First-principles data

| Compound | Symmetry | Case | Functional | Result |
|---|---|---|---|---|
| LiSr3TaO6 | R-3c | - | SevenNet-l3i5 (machine-learned potential) | isotropic shear modulus μ (Hill approximation) 47.60 GPa; Young's modulus E in the Hill approximation 121.8 GPa; elastic modulus C11 165.5 GPa; elastic modulus C12 75.42 GPa; elastic modulus C13 44.12 GPa; elastic modulus C33 173.4 GPa |
| Hg2SeS | P-4m2 | (100) biaxial strain, ε = -1.2% | Stillinger-Weber (force field) | average volume per atom 26.3 Å³ per atom |